Calculations on Al2AsIr2O6SbSr4 [P4mm] with r²SCAN yield a formation energy per atom of -2.4 eV per atom.
With PBEsol, we obtain for Mo4N3H [P63/mmc] a formation energy per atom of -0.5 eV per atom.
Calculations on CdCu2P8 [P1] with r2SCAN+rVV10 yield a formation energy per atom of -0.1 eV per atom.
Calculations on CsIn2Sb2 [P-3m1] with r2SCAN+rVV10 yield a formation energy per atom of -0.4 eV per atom.
Calculations on Al2H3F3 [R32] with r²SCAN yield a formation energy per atom of -1.9 eV per atom.
Calculations on La4Bi2O9 [P1] with HSE06 yield a formation energy per atom of -2.7 eV per atom.
Calculations on BBeGaO4 [I2_12_12_1] with r²SCAN yield a formation energy per atom of -2.4 eV per atom.
With r²SCAN, we obtain for TiCoB4 [Pbam] a formation energy per atom of -0.5 eV per atom.
Calculations on Pb3MgS4 [I-43m] with r²SCAN yield a formation energy per atom of -0.9 eV per atom.
Calculations on BaSrTh2V4O12 [Pm] with r²SCAN yield a formation energy per atom of -3.2 eV per atom.
Calculations on AlGeO3 [P63/mcm] with HSE06 yield a formation energy per atom of -2.3 eV per atom.
Calculations on Ba16GeO17 [P1] with r2SCAN+rVV10 yield a formation energy per atom of -2.7 eV per atom.
Calculations on Cs2STe2 [Cc] (without spin polarization) with r2SCAN+rVV10 yield a formation energy per atom of -1.0 eV per atom.
With r2SCAN+rVV10, we obtain for GeLa3NaTe3 [Pm-3m] a formation energy per atom of -1.6 eV per atom.
Calculations on O5PtSi2 [Pnma] with HSE06 yield a formation energy per atom of -2.2 eV per atom.
Calculations on Mo4O8Sr [P-1] with r²SCAN yield a formation energy per atom of -2.2 eV per atom.
With r²SCAN, we obtain for BGaO4Zn [Pnma] a formation energy per atom of -2.1 eV per atom.
Calculations on BeGa2S4 [I-4] with r2SCAN+rVV10 yield a formation energy per atom of -0.9 eV per atom.
With HSE06, we obtain for CuAu-ordered copper gallium diselenide a formation energy per atom of -0.6 eV per atom. As measured, CuGaSe2 (I-42d) has a formation enthalpy of -316.6 kJ/mol.
With r²SCAN, we obtain for HfMgOs4Sc4 [P4/m] a formation energy per atom of -0.2 eV per atom.
Calculations on IrOs2Re4 [Cmcm] with r²SCAN yield a formation energy per atom of -0.2 eV per atom.
Calculations on CuGaZn2 [Fm-3m] with r²SCAN yield a formation energy per atom of 0.1 eV per atom.
Calculations on Ba7Bi8O24 [P-4m2] with r²SCAN yield a formation energy per atom of -1.9 eV per atom.
With r2SCAN+rVV10, we obtain for As4Br6CdHg6 [Pa-3] a formation energy per atom of -0.5 eV per atom.